DFT results

compound & case & method & remark & result \\
\hline
3L H-MoTe$_2$ (AbA CaC AbA) & atomic planes listed from the bottom, A/B/C for anions and a/b/c for cations & DFT (LDA) & not checked against measurements; the LDA lacks long-range dispersion & interlayer binding energy (per interface) 13.60 meV/Å² \\
5-layer stack of WSe2 in AbA BcB CbC AcA CbC stacking & atomic planes listed from the bottom, A/B/C for anions and a/b/c for cations & r2SCAN+rVV10 & not checked against measurements & interlayer binding energy (per interface) 22.04 meV/Å²; electrostatic potential step (vacuum above minus below) -47.2 mV; out-of-plane 2D polarization (positive upward) -0.418 pC/m \\
an antiparallel bilayer of PtS2 on HfS2 sliding from AbC AcB to AbC BaC stacking & sites lettered from the bottom, anions in capitals, strained to a common lattice & DFT (LDA) & not checked against measurements; the LDA lacks long-range dispersion & interlayer binding energy (in AbC AcB stacking) 12.23 meV/Å² \\
parallel bilayer of boron phosphide on MoS2 sliding from AbA Bc to AbA Ca stacking & stacking order: bottom → top, anions: uppercase, in-plane lattices: strained to match & optB86b-vdW & not checked against measurements; sensitive to the choice of valence shells & interlayer binding energy (in AbA Bc stacking) 25.40 meV/Å² \\
3-layer stack of BN in Ab Bc Ca stacking & atomic planes listed from the bottom, A/B/C for anions and a/b/c for cations & r2SCAN+rVV10 & not checked against measurements & interlayer binding energy (per interface) 20.74 meV/Å² \\
parallel-aligned MoSe$_2$ bilayer undergoing in-plane interlayer translation from AbA BcB to AbA CaC registry & biaxially strained by +1%, stacking written from the bottom layer up, anion sites capitalized & optB86b-vdW & not checked against measurements; sensitive to the choice of valence shells & interlayer binding energy 24.76 meV/Å²; sliding barrier 17.61 meV per unit cell; sliding barrier per area 1.841 meV/Å²; peak interlayer shear stress 485 MPa \\
parallel-aligned WS$_2$ bilayer undergoing in-plane interlayer translation from AbA BcB to AbA CaC registry & biaxially strained by +4%, stacking written from the bottom layer up, anion sites capitalized & rev-vdW-DF2 & not checked against measurements; sensitive to the choice of valence shells & interlayer binding energy 21.63 meV/Å²; sliding barrier 17.75 meV per unit cell; sliding barrier per area 1.886 meV/Å²; peak interlayer shear stress 502 MPa \\
bilayer of GaSe-type In2SSe (Se-In-In-S from the bottom) on InSe sliding from AbbA BccB to AbbA CaaC stacking & stacking order: bottom → top, anions: uppercase, in-plane lattices: strained to match & r2SCAN+rVV10 & not checked against measurements & interlayer binding energy (in AbbA CaaC stacking) 14.84 meV/Å²; sliding barrier (out of AbbA CaaC stacking) 17.79 meV per unit cell; sliding barrier per area (out of AbbA CaaC stacking) 1.306 meV/Å²; sliding barrier (out of AbbA BccB stacking) 17.53 meV per unit cell; peak interlayer shear stress (out of AbbA CaaC stacking) 287 MPa \\
a parallel bilayer of InSe sliding from AbbA BccB to AbbA CaaC stacking & at -1% biaxial strain, sites lettered from the bottom, anions in capitals & optB86b-vdW & not checked against measurements; sensitive to the choice of valence shells & interlayer binding energy 18.83 meV/Å²; sliding barrier 18.66 meV per unit cell; sliding barrier per area 1.359 meV/Å²; peak interlayer shear stress 297 MPa \\
α-In$_2$Se$_3$ bilayer whose upper layer (4-fold side down) shifts laterally from BcCaB to CaAbC over an AcBbA lower layer (4-fold side up) & biaxially strained by -4%, stacking written from the bottom layer up, anion sites capitalized & optB86b-vdW & not checked against measurements; a layer's own planes slip at some shifts, so it may keep its form only by symmetry; sensitive to the choice of valence shells & interlayer binding energy 19.25 meV/Å²; peak interlayer shear stress 267 MPa \\
5-layer stack of MoS2 in AbA BcB AbA BcB CbC stacking & atomic planes listed from the bottom, A/B/C for anions and a/b/c for cations & DFT (LDA) & not checked against measurements; the LDA lacks long-range dispersion & interlayer binding energy (per interface) 12.66 meV/Å² \\
parallel-oriented vdW heterobilayer of PtS$_2$ on GaS whose stacking order changes from AbbA BcA to AbbA CaB by in-plane translation & stacking order: bottom → top, anions: uppercase, in-plane lattices: strained to match & rev-vdW-DF2 & not checked against measurements; sensitive to the choice of valence shells & interlayer binding energy (in AbbA BcA stacking) 17.73 meV/Å²; sliding barrier (out of AbbA BcA stacking) 19.35 meV per unit cell; sliding barrier per area (out of AbbA BcA stacking) 1.750 meV/Å²; sliding barrier (out of AbbA CaB stacking) 15.74 meV per unit cell; peak interlayer shear stress (out of AbbA BcA stacking) 427 MPa \\
bilayer of WSSe (S-W-Se from the bottom) on WSSe (Se-W-S from the bottom) sliding from AbA BaB to AbA CbC stacking & atomic planes listed from the bottom, A/B/C for anions and a/b/c for cations & rev-vdW-DF2 & not checked against measurements; sensitive to the choice of valence shells & interlayer binding energy (in AbA BaB stacking) 22.30 meV/Å²; sliding barrier (out of AbA BaB stacking) 20.60 meV per unit cell; sliding barrier per area (out of AbA BaB stacking) 2.275 meV/Å²; sliding barrier (out of AbA CbC stacking) 8.20 meV per unit cell; peak interlayer shear stress (out of AbA BaB stacking) 522 MPa \\
InSe monolayer on a polar α-In$_2$Se$_3$ monolayer & commensurate 1×1/1×1 heterobilayer, strain applied to the polar layer, whose dipole points at InSe on its 4-fold coordinated face & optB86b-vdW & not checked against measurements & interlayer binding energy 19.10 meV/Å²; interlayer spacing between the facing atomic planes 2.960 Å; electrostatic potential step (vacuum above minus below) 1.171 V \\
bilayer of H-WSTe (Te-W-S from the bottom) on WSe2 sliding from AbA BcB to AbA CaC stacking & stacking order: bottom → top, anions: uppercase, in-plane lattices: strained to match & r2SCAN+rVV10 & not checked against measurements & interlayer binding energy (in AbA CaC stacking) 21.88 meV/Å²; sliding barrier (out of AbA CaC stacking) 16.83 meV per unit cell; sliding barrier per area (out of AbA CaC stacking) 1.757 meV/Å²; sliding barrier (out of AbA BcB stacking) 10.12 meV per unit cell; peak interlayer shear stress (out of AbA CaC stacking) 433 MPa \\
vertical stack of monolayer PtSe$_2$ (top) and polar monolayer CuInP$_2$Se$_6$ (bottom) & cells: √3×√3 on 1×1, rotation: 30°, strained to fit: polar layer, its dipole: toward PtSe$_2$, its contact side: with Cu & r2SCAN+rVV10 & not checked against measurements & interlayer binding energy 18.54 meV/Å²; interlayer spacing between the facing atomic planes 3.160 Å; electrostatic potential step (vacuum above minus below) 0.127 V; electron transfer from the polar layer to PtSe2 7.21 ×10¹² cm⁻² \\